First-principles data

| compound | space group | system | functional | remark | result |
|---|---|---|---|---|---|
| Rh3Zn2Sb | P-3m1, No. 164 | (11-20) facet, 6.5 Å slab | HSE06 | doubtful: it includes the strain energy of another functional's geometry | surface energy 1.4 J/m² |
| Mn2Fe5Co | I4mm, No. 107 | (1 0 0) facet, 7.9 Å slab | HSE06 | doubtful | work function 4.7 eV |
| Zr2Pd4ZnAl | P-3m1, No. 164 | (10-10) facet, 3.7 Å slab | vdW-DF3-opt2 | - | work function 4.3 eV |
| Sn2Se3 | R-3c | (0001) surface, 6.5 Å film | r2SCAN | - | electron affinity 4.4 eV |
| Cs2RbAsF6 | Fm-3m, No. 225 | (1 1 0) facet, 13.3 Å slab | LDA | - | calculated smallest direct gap 4.175 eV |
| Hf2TiPt2Ni2As4 | Pm, No. 6 | Cu substitutional on Ni (9-fold site), substituted fraction x = 1/6 | HSE06 | - | substitution energy 1.0 eV |
| VRu | - | (110) surface slab, ≈13-Å-thick layer | r2SCAN | - | work function 4.7 eV |
| La2Pd4InGe3 | P-4m2, No. 115 | - | r2SCAN+SOC | - | density of states within about 0.4 eV of the Fermi level 0.548 states/eV per atom |
| magnesium carbodiimide (MgCN2) | R-3m, No. 166 | (11-20) facet, 9.8 Å slab | PBEsol | - | calculated band gap 3.6 eV |
| post-perovskite magnesium metasilicate | - | Sc substitutional on Mg, substituted fraction x = 1/6 | PET-OMat-S (machine-learned potential) | - | substitution energy 0.0 eV |
| CdZn4Se3Te2 | Imm2, No. 44 | - | PBEsol | without LO-TO splitting | highest zone-center phonon 219 cm⁻¹ |
| Mg2GeSiN4 | Pmn2_1, No. 31 | (0 1 0) facet, 11.4 Å slab | HSE06 | - | calculated smallest direct gap 3.182 eV |
| Ba2CdBi2 | Cmc21 | (100) surface, 5.0 Å film | r2SCAN+rVV10 | - | electron affinity 1.6 eV |
| TaMnPt2 | I4/mmm, No. 139 | Nb substitutional on Ta, substituted fraction x = 1/9 | PBEsol | - | density of states within about 0.4 eV of the Fermi level 0.616 states/eV per atom; spin polarisation near the Fermi level -19.05 %; net spin moment of the cell 24.34 μB; largest spin moment on one atom 2.871 μB |
| Pd6Sn2Te | P-62m, No. 189 | neutral vacant Sn site, calculated in a cell of 27 atoms | HISS | - | density of states within about 0.4 eV of the Fermi level 0.236 states/eV per atom |
| Ta2CN | Cmc2_1, No. 36 | (1 1 0) facet, 4.1 Å slab | PET-OMAD-S (machine-learned potential) | - | surface energy 2.7 J/m² |